Computed values

iPrOH adsorbed on bare Ti(0001) (coverage 0.84 per nm², intact) was studied in r2SCAN+rVV10 (remark: the slab's magnetism is unchecked; the slab's magnetism is probably much exaggerated; at best metastable, as a reacted form is lower in r2SCAN+rVV10), where its energy cost of deforming the surface to its adsorbed geometry equals 0.15 eV, its deformation energy of the adsorbate equals 0.09 eV, its adsorbate-slab interaction energy, excluding deformation energies equals -1.27 eV and its nonlocal dispersion contribution to the adsorption energy equals -0.31 eV.

Within r2SCAN meta-GGA, an O atom (neighbours Ga at 1.86 Å (which has 4 O), In at 2.13 Å (4 O), In at 2.24 Å (6 O); 2.14 Å from the defect) at an O vacancy holding one H (charge 0; as H on metal; the missing O was bonded to 1 In, 1 Ga and 2 Zn; nearest metals Ga at 1.6 Å, Zn at 1.9 Å, In at 2.6 Å, Zn at 2.6 Å and Zn at 3.6 Å) in amorphous In-Ga-Zn oxide (In:Ga:Zn = 1:3:2) (remark: not checked against measurements; a learned potential made the glass; it may ionize in a larger cell; this form is never the stable one in HSE06) is found to have an oxygen-17 isotropic hyperfine coupling (HFC) of -66.0 MHz, a smallest-magnitude principal value of the ¹⁷O hyperfine tensor of -48.0 MHz, a principal ¹⁷O hyperfine coupling constant of intermediate magnitude of -49.0 MHz and a ¹⁷O hyperfine coupling Azz (largest-magnitude principal value) of -101 MHz.

cation-deficient wurtzite Zn0.67Mg0.33O with 2.08% of cation sites vacant to compensate Hf on 2.08% of cation sites (relaxed lattice parameters and positions (zero stress), one Zn30Mg16HfO48 SQS, no configurational averaging) was studied in r2SCAN+rVV10 (remark: this method missed its lab check), where its ε∞,⊥ equals 3.63 and its optical dielectric constant along the c-axis equals 3.71.

Within HISS, self-trapped holes (a peroxide at charge +2) in amorphous In-Ga-Zn oxide (In:Ga:Zn = 1:3:6) (on atoms within a few Å of an O site at the top of the valence band, originally bonded to Ga at 1.86 Å, Zn at 1.92 Å, In at 2.11 Å, Fermi level at the conduction band minimum, against the perfect film) (remark: a learned potential made the glass; not checked against measurements, and a related check on crystals missed; a single hole may be bound too weakly; one site in one model; a lower form of another sort isn't counted) is found to have a formation energy in charge state +1 of 2.88 eV.

Within r2SCAN+rVV10, the band of the bend of GeH bonded to Ge and two Si (mixed with the bend of GeH bonded to two Ge and Si; 4 modes per cell) on H-terminated Si0.5Ge0.5(100)-(2×1) (one H per dimer atom) (slab model with a cell area of 1.2 nm²) (remark: not checked against measurements; this method's intensities are noisy on Si and Ge, and weak ones by twofold or more; one random arrangement of the alloy) is found to have an IIR per cell (E ⊥ surface) of 0.6 km/mol.

Within HSE06 on r2SCAN geometries, an H atom (neighbours Ga at 1.59 Å (which has 3 O), Ga at 1.86 Å (3 O); nearest O at 2.35 and 2.47 Å) at an O vacancy holding one H (charge 0; as H on metal; the missing O was bonded to 3 Ga; nearest metals Ga at 1.8 Å, Ga at 1.9 Å, Ga at 2.3 Å, Ga at 2.9 Å and Ga at 3.3 Å) in amorphous Ga-Zn oxide (Ga:Zn = 5:1) (remark: a learned potential made the glass; this form is never the stable one in HSE06) is found to have a s-channel spin population in the atom's projector augmented-wave sphere of 0.000 electrons.

Within r2SCAN on r2SCAN+rVV10 geometries, a Si atom (in C6H16NSi; bonded to N and 2 C, and to O of the surface) of the adsorbed product of the step O-H* + SiMe3(NEt2) → O-SiMe2(NEt2)* + CH4 on a-SiO2 functionalized with OH at 4.1 groups/nm² (adsorption density 0.69 nm⁻²) (remark: one small patch, and a learned potential made the glass; the surface is metastable, as it has a lower form; the product may have lower forms) is found to have a Bader effective charge of silicon in the ground state of 2.96 e, a Bader charge on Si in the core-hole state, including the charge of the hole of 2.49 e and a gain in QTAIM electron population of the adsorbate due to the core hole (exaggerates the charge transfer) of 0.20.

Within r2SCAN+rVV10, the etch step *RuO + *F → RuOF(g) (the Ru is an adatom, and takes F from the terrace) on Ru(0001) with 1.0 F per nm² on its terrace (1.01 nm² cell) (remark: not checked against measurements; a higher saddle may lie on the way; a structure isn't fully relaxed; the saddle may be that of another motion) is found to have an Ea,rev (from the adsorbed products) of 0.70 eV.

Within rev-vdW-DF2, the transition state for diffusion of H into the Ni-terminated δ-Ni2Si(100) surface (axes b < a < c, 1.9 H atoms/nm², between its most stable site on the surface and that up to 2.15 Å deep) is found to have a lower of the two H vibrational frequencies perpendicular to the path (host atoms fixed) of 1031 1/cm and a wavenumber ν̃ of the higher of two localised H modes across the path in a static lattice of 1094 1/cm.

W_i in GaN (spin magnetic moments of 0 and 1 μB in charge states +4 and +3, respectively, metastable in charge state +3) was studied in HISS (remark: this method missed its lab check), where its transition level ε(3+/4+) measured from the VBM equals 1.72 eV and its transition level ε(3+/4+) measured down from the CBM equals 2.34 eV.

Within CCSD(T)//ωB97X-D3(BJ), the gas-phase dissociative electron attachment e⁻ + HfI(NMe2) → HfI⁻ + NMe2 (remark: not checked against measurements) is found to have a thermochemical threshold at 0 K of 3.43 eV.

Within LAK on r2SCAN geometries, an O atom (bonded to 2 In and 1 Ga; 3.18 Å from the defect) at interstitial H (charge -1; as H on metal; nearest metals Ga at 1.7 Å, In at 2.1 Å, In at 2.4 Å, Zn at 2.8 Å and In at 3.0 Å) in non-crystalline In–Ga–Zn oxide with [In]:[Ga]:[Zn] = 1:2:1 (remark: such values missed their lab check; a learned potential made the glass; usually not the lowest form at this charge; includes a lasting rearrangement of the glass) is found to have a ¹⁷O QCC (C_Q) of 4.57 MHz.